Relaxed structures from a DFT study of the aqueous cleavage of the Si-H bond of Si(SiH3)3-H (a cluster model of silicon) by OH⁻; 4 further explicit waters

They can include metastable forms and fragments. Learned potentials proposed many of the starting structures.

The reactants' complex (19 H, 5 O and 4 Si atoms, charge -1, singlet), relaxed in B3LYP-D4 in a continuum of water:
28
pbc="F F F"
Si -1.759 -1.797 0.44
Si -0.729 -0.417 -1.152
Si -2.307 0.188 -2.779
Si 0.996 -1.624 -2.187
H -0.194 0.81 -0.509
O 2.148 -0.852 1.695
O 0.689 1.13 2.502
O 3.159 0.803 -0.32
O 1.508 2.824 0.713
O -1.887 1.472 2.237
H -0.863 -2.024 1.604
H -3.039 -1.222 0.928
H -2.053 -3.115 -0.184
H -2.88 -1.035 -3.402
H -1.685 1.01 -3.851
H -3.419 0.971 -2.176
H 0.39 -2.736 -2.969
H 1.931 -2.214 -1.195
H 1.77 -0.768 -3.124
H -2.323 0.719 2.659
H 0.957 1.405 3.391
H 1.55 -1.573 1.453
H 2.62 1.584 -0.058
H 2.85 0.112 0.31
H 0.75 2.952 0.123
H 1.169 2.189 1.44
H -0.893 1.31 2.368
H 1.544 -0.102 2.046

The products' complex (19 H, 5 O and 4 Si atoms, charge -1, singlet), relaxed in B3LYP-D4 in a continuum of water:
28
pbc="F F F"
Si 2.869 0.68 -1.353
Si 1.096 -0.302 -0.139
Si 1.831 -0.37 2.103
Si 0.99 -2.543 -0.873
H -2.263 -1.735 1.864
O -0.306 0.493 -0.323
O -1.527 1.526 1.763
O -3.953 0.648 0.628
O -2.421 -0.726 -1.296
O -0.305 2.648 -1.867
H 2.614 0.681 -2.822
H 3.105 2.095 -0.946
H 4.139 -0.066 -1.124
H 3.131 -1.094 2.205
H 2.041 0.998 2.658
H 0.863 -1.064 2.998
H 2.314 -3.209 -0.713
H 0.618 -2.635 -2.314
H -0.007 -3.345 -0.109
H -3.531 0.143 -0.103
H -1.023 1.153 0.975
H -1.372 2.481 1.731
H -1.535 -1.942 1.79
H -3.18 1.029 1.102
H -2.522 -0.426 -2.211
H -1.587 -0.27 -0.963
H 0.217 3.309 -1.39
H -0.298 1.843 -1.272

An intermediate (19 H, 5 O and 4 Si atoms, charge -1, singlet), relaxed in B3LYP-D4 in a continuum of water:
28
pbc="F F F"
Si -0.771 0.432 -1.861
Si 0.45 -1.319 -0.897
Si -0.646 -3.289 -0.257
Si 2.784 -1.361 -1.102
H 0.438 -1.953 -2.379
O 1.599 1.89 0.661
O -2.064 -0.171 1.783
O -2.444 2.567 2.175
O 0.419 -0.499 0.823
O -0.287 3.837 0.905
H -1.219 1.562 -0.995
H -2.003 -0.12 -2.501
H 0.026 1.041 -2.968
H -1.968 -3.387 -0.948
H 0.136 -4.483 -0.695
H -0.925 -3.479 1.199
H 3.585 -0.958 0.094
H 3.249 -2.731 -1.474
H 3.22 -0.464 -2.214
H 2.293 1.93 1.335
H -2.656 -0.52 1.1
H -1.143 -0.301 1.417
H -1.692 3.006 1.717
H -2.31 1.605 2.013
H 1.175 0.99 0.769
H 0.887 -1.02 1.495
H 0.411 3.138 0.808
H -0.544 4.056 -0.004
